Calculated properties

Task: estimate the r²SCAN result for Cu2H12Li4NiPd (R-3m, rhombohedral).
Answer: shear elastic modulus 45 GPa and Young's modulus 114 GPa

Task: estimate the r²SCAN result for Re8RuOs (Pm).
Answer: theoretical density 20.40 g cm⁻³, formation energy with respect to competing phases 6 meV/atom, atomisation energy per atom 7.52 eV per atom and total density of states (TDOS) at E_F 0.73 per eV per atom

Q: What does r²SCAN give for Sc3Ti4N7 (R3)?
A: The net spin moment is 0.00 μB per atom.

Task: estimate the r2SCAN+U+rVV10 result for O1-nickel(IV) oxide (P-3m1, trigonal).
Answer: bulk modulus K 85 GPa

Q: What does r²SCAN give for MoB (molybdenum monoboride) (I41/amd, tetragonal)?
A: The charge-current spin polarization P_j (majority spin positive) is 0.00 %, the minimum plasma energy ħω_p over all directions is 4.78 eV, the ħω_p (largest principal component) is 5.92 eV, the product of bulk resistivity and electron mean free path is 10.5 10⁻¹⁶ Ω m², the ρ_0λ along the optimal transport axis is 9.2 10⁻¹⁶ Ω m² and the resistivity–mean free path product along the least favorable axis is 14.4 10⁻¹⁶ Ω m².

Q: What does HSE06 give for Co3O6Rh (R3, rhombohedral) (temperature: 300)?
A: The κ_L along c at 300 K (HSE06, phonon BTE) is 76.13 W/m-K.

Task: estimate the r²SCAN result for the F12K2Pb3Th (11-22) surface (P-6, hexagonal).
Answer: surface energy 0.44 J/m^2

Task: estimate the r2SCAN+U result for BiMnO4Pb (Pc, monoclinic).
Answer: net spin moment 0.57 μB per atom

Q: What does r²SCAN give for CsVS2 (I-42d)?
A: The net spin moment is 0.50 μB per atom.

Q: What does r2SCAN+rVV10 give for Pb2Se11 (P21, monoclinic)?
A: The theoretical density is 5.84 g cm⁻³, the formation energy with respect to competing phases is 24 meV/atom and the atomisation energy per atom is 2.95 eV per atom.

Q: What does r²SCAN give for FeNi4 (I4/m)?
A: The ΔE_f is -0.06 eV per atom.

Q: What does r2SCAN+rVV10, from the optical spectrum give for CaI2Te3Y3 (P3m1, trigonal)?
A: The free-carrier plasma energy is 2.32 eV.